DFT results

Formula	Case	Functional	Remark	Result
an isolated pair of neutral Cr and Ag atoms	lowest electronic state found, relative to the separate atoms	scalar-relativistic MP2	not checked against measurements	interatomic potential energy U(r) at r = 1.3 Å 34.84 eV; interatomic potential energy U(r) at r = 1.4 Å 22.90 eV; interatomic potential energy U(r) at r = 1.5 Å 14.98 eV; interatomic potential energy U(r) at r = 1.6 Å 9.855 eV; interatomic potential energy U(r) at r = 2 Å 0.520 eV; interatomic potential energy U(r) at r = 2.2 Å -0.748 eV
unsupported 8-cation-layer (101) slab cleaved from ferroelectric o-ZrO2 (Pca21)	polar axis along c, 3 O per surface replaced by 2 F each, per 37 Å² cell	r2SCAN+rVV10	not checked against measurements; it may have no barrier to the lower form; only metastable	cation interlayer relaxation Δd_7,8 vs. bulk (counted from the P+ surface) 2.6 %
clean (10-10) facet of AlN	etch step HF(g) → F (on 1 Al) + H (on 1 N) (HF splitting its H-F bond, starting over Al and N), 0.93 nm² supercell	HSE06-D3(BJ)//r2SCAN+rVV10	-	computed E_gap (thin slab, incl. surface states, before reaction) 3.89 eV; E_HOMO − E_vac of the slab before reaction -6.34 eV; vacuum-referenced lowest unoccupied eigenvalue of the slab prior to the step -2.45 eV; computed electronic band gap of the product-adsorbed thin slab, with surface states included 3.82 eV
a single Mo adatom on W(110) with Mn in a quarter of its top layer	-	PBEsol	the added element's arrangement is assumed	nearest-neighbor Mn distance at the lowest-energy site 2.18 Å; perpendicular height over the clean surface's highest atom, in the most favorable site 1.58 Å; Bader charge q in the most favorable site -0.05 e; absolute Hirshfeld spin moment of the adatom at its most stable site 0.01 Bohr magnetons
bare NiSi(010), in the setting Pnma, whose b is the shortest axis	surface Si atom (bonded to 4 Ni and Si, and to N of the adsorbate; 0.2 Å above the adsorbate-free surface's top heavy atom; one of 2 alike) beside reacted N2H4 (split into 2 × NH2 (on Si)), coverage 0.89 per nm²	PBEsol ΔSCF on r2SCAN+rVV10 geometries	its lab check passed, but had no case like this; the thin slab distorts; the surface is metastable, as it has a lower form; other products may be lower	Si 2p3/2 core-level binding energy relative to E_F (calibrated against one experimental peak) 99.74 eV; XPS chemical shift of Si 2p3/2 from the substrate component -0.02 eV
ZrF4(-111) in the β phase	ligand transfer F* + SiHCl(CH3)2 → Cl* + SiHF(CH3)2, which hands Cl to a top Zr atom (originally bonded to 6 F), surface unit cell of 1.80 nm²	rev-vdW-DF2//r2SCAN+rVV10	not checked against measurements	adsorption energy before reaction (negative if bound) -0.51 eV; ΔE_rxn (separated reactants → separated products) -0.07 eV; E(adsorbed products) − E(separated reactants) -0.34 eV; energy change on desorption of the gaseous product 0.27 eV
Σ17 (530)[001] symmetric tilt grain boundary in C11b WSi2	-	r2SCAN + Landauer transport	this method missed its lab check on pure metals' clean boundaries; sensitive to the cell, as the crystal has few channels; may not be converged	specific resistance 8.55 fΩ m²; R̄ 53.0 %; Landauer conductance per unit area 0.06194 ×10¹⁵ S/m²
isolated neutral H–F atom pair	lowest-lying state found, central collision (b = 0), energy in the centre-of-mass frame	scalar-relativistic MP2	not checked against measurements	r_min at 1 eV 0.606 Å; r_min at 3 eV 0.580 Å; r_min at 10 eV 0.517 Å; r_min at 30 eV 0.4228 Å; r_min at 100 eV 0.2942 Å; r_min at 300 eV 0.1784 Å
gas-phase reaction SiI → Si + I	-	a collision-limit estimate on CCSD(T)//PBE0-D3(BJ)	not checked against measurements	upper bound on log10(k∞/s⁻¹) at 200 °C -17.2; upper bound on log10(k∞/s⁻¹) at 300 °C -11.6; upper bound on log10(k∞/s⁻¹) at 400 °C -7.7
reduced-density amorphous InGaZnO4 (ρ = 5.24 g cm⁻³)	Zn atom (bonded to 4 O at 1.92 to 2.07 Å), defect-free quenched configuration #5	r2SCAN with semicore states	such values missed their lab check; a learned potential made the glass	⁶⁷Zn C_Q -16.4 MHz
Cl_ad on Al3Ta(110) (Al termination)	1.4 Cl atoms per nm², energetically preferred site	rev-vdW-DF2	-	maximum displacement of the host atoms 0.09 Å; host strain energy E_strain 0.06 eV
tetragonal P42/nmc phase of HfO2 with 12.5% Si on cation sites, the dopants filling neighbouring cation planes one after another, planes normal to the polar phase's b axis	no applied stress or strain, modeled with a Hf28Si4O64 cell	PBEsol	the same calculation in r2SCAN+rVV10 missed its lab check	ε_r^S (static, mean) 31.2; lowest principal low-frequency permittivity at constant strain, electronic plus ionic 25.0; intermediate principal value of the clamped static dielectric tensor 31.6; largest eigenvalue of the static dielectric tensor at fixed strain 37.0
zircon-type hafnium(IV) silicate	N on the O site neighboring N on the O site, charge 0, atom: Hf with 2 N at 2.06 to 2.23 Å and 6 O at 2.08 to 2.40 Å, 2.1 Å from the defect	r2SCAN ΔSCF	such values missed their lab check, which had only other elements; the frozen core may make Hf's shifts 10 to 20% too large	Hf 4f binding energy shift with respect to the pristine bulk -0.97 eV; initial-state Hf 4f binding-energy shift with respect to the pristine crystal -0.83 eV; final-state contribution to the Hf 4f core-level shift relative to the perfect crystal -0.14 eV
a-In–Ga–Zn–O with cation ratio In:Ga:Zn = 1:4:1	Ga atom (bonded to 4 O; 3.19 Å from the defect) at interstitial H (charge -1; as a hydroxyl; nearest metals Ga at 2.4 Å, Ga at 2.5 Å, In at 2.6 Å, Ga at 2.7 Å and In at 2.9 Å)	r²SCAN	not checked against measurements; a learned potential made the glass; metals trap two of the electrons, and in HSE06 such forms are almost never as stable as charge +1; includes a lasting rearrangement of the glass; without the cell's charged background, about 0.2 eV higher per unit of positive charge; with the core hole its sign may differ	initial-state chemical shift of the Ga 1s binding energy from its mean in the defect-free film -0.17 eV; defect-induced initial-state shift in the Ga 1s binding energy of the same atom -0.47 eV
the gas-phase ligand exchange NbF5 + Al(CH3)3 → Nb(CH3)F4 + Al(CH3)2F	-	ωB97X-D3(BJ)	-	ΔS_TS (298 K, 1 bar, singlet, step 2 of 2, vs. separated reactants) -177.7 J/(mol K); ΔE_ZPE (separated reactants → transition state of singlet step 2 of 2) 7.1 kJ mol⁻¹
reaction CuI* + H* → Cu* + HI* on Al-terminated θ-CuAl2(001)	-	RPBE//rev-vdW-DF2	this method puts whole depositions too far uphill; the surface itself rearranges	Δ_rE for separately adsorbed species 1.73 eV